With PW91, we obtain for the (11-20) surface of Sc2O3 in R3m (5.1 Å film) an electron affinity χ of 1.91 eV.